Calculated properties

Ag (001) on Hf-ended SrHfO$_{3}$ (010) | r2SCAN+rVV10 (remark: this method failed a lab check: a work of adhesion's change between two substrates) | work of separation 1.00 J/m² | work of adhesion (at most twice the metal's surface energy) 1.00 J/m² | contact angle 103 degrees
crystalline Zr$_{3}$NbC$_{4}$/ZrO$_{2}$ interface | r2SCAN meta-GGA (remark: a learned potential made the glass; this method failed its lab check) | effective work function 3.931 eV